First-principles data

Q: What does r²SCAN+U give for manganese(II) selenate in Cmcm?
A: The net magnetization is 0.00 μB/atom.

Task: estimate the r²SCAN result for CuGa2AsS2 in I-4m2.
Answer: mean atomic volume 20.0 Å^3/atom